DFT results

Ta_n cluster (n = 4) adsorbed on a 1T-phase HfS$_{2}$ monolayer, most stable 3D or vertical isomer
functional: r2SCAN+rVV10
shortest Ta-Ta distance within the cluster: 2.60 Å
shortest distance to a surface S atom: 2.46 Å
net Bader charge on the cluster: 2.23 e
net Hirshfeld spin moment on the cluster: 1.3 μB
adhesion energy against the free cluster frozen in this shape (positive if bound): 6.86 eV

cluster of 2 Ta atoms on Co(0001), most stable isomer lying flat on the surface
functional: RPBE
shortest Ta-Ta distance within the cluster: 3.04 Å
shortest distance to a surface Co atom: 2.26 Å
net Bader charge on the cluster: 1.22 e
net Hirshfeld spin moment on the cluster: 1.0 μB
adhesion energy against the free cluster frozen in this shape (positive if bound): 9.80 eV

tantalum cluster (n = 2) on a monolayer WS$_{2}$ support, most stable 3D or vertical isomer
functional: r2SCAN+rVV10
remark: the heaped form may be barely stable, or a saddle
shortest Ta-Ta distance within the cluster: 2.22 Å
shortest distance to a surface S atom: 2.52 Å
net Bader charge on the cluster: 0.60 e
net Hirshfeld spin moment on the cluster: 0.4 μB
adhesion energy against the free cluster frozen in this shape (positive if bound): 1.69 eV

Ta_3 cluster on an h-BN monolayer, most stable isomer lying flat on the surface
functional: r2SCAN+rVV10
shortest Ta-Ta distance within the cluster: 2.43 Å
shortest distance to a surface N atom: 2.23 Å
net Bader charge on the cluster: 1.17 e
net Hirshfeld spin moment on the cluster: 0.9 μB
adhesion energy against the free cluster frozen in this shape (positive if bound): 3.52 eV

6-atom Ta cluster on the bare m-HfO$_{2}$(-111) surface, most stable isomer lying flat on the surface
functional: r2SCAN+rVV10
remark: the program warned about an electronic state; the flat form isn't level
shortest Ta-Ta distance within the cluster: 2.48 Å
shortest distance to a surface O atom: 2.01 Å
net Bader charge on the cluster: 1.62 e
net Hirshfeld spin moment on the cluster: 2.0 μB
adhesion energy against the free cluster frozen in this shape (positive if bound): 12.98 eV

a 3-atom Ta cluster on bare GaN(10-10), lowest flat-lying form
functional: r2SCAN+rVV10
remark: the flat form isn't level
shortest Ta-Ta distance within the cluster: 2.52 Å
shortest distance to a surface N atom: 1.96 Å
net Bader charge on the cluster: 2.41 e
net Hirshfeld spin moment on the cluster: 0.3 μB
adhesion energy against the free cluster frozen in this shape (positive if bound): 12.66 eV

cluster of 3 Ta atoms on W(110), most stable isomer lying flat on the surface
functional: r2SCAN+rVV10
shortest Ta-Ta distance within the cluster: 2.74 Å
shortest distance to a surface W atom: 2.54 Å
net Bader charge on the cluster: 0.72 e
net Hirshfeld spin moment on the cluster: 0.0 μB
adhesion energy against the free cluster frozen in this shape (positive if bound): 15.92 eV

2-atom Ta cluster on Si(100)-(2×1):H with one H on each dimer atom, lowest energy found, reactions with the surface allowed
functional: r2SCAN+rVV10
remark: it reacts with the surface, and a lower structure may well be missing
shortest Ta-Ta distance within the cluster: 2.45 Å
shortest distance to a surface H atom: 1.83 Å
net Bader charge on the cluster: 2.43 e
net Hirshfeld spin moment on the cluster: 0.0 μB
adhesion energy against the free cluster frozen in this shape (positive if bound): 8.01 eV